Calculated properties

When beta-Sn [I41/amd] is calculated with SevenNet-0 (machine-learned potential), the total energy with respect to the diamond structure is 13.61 meV per atom.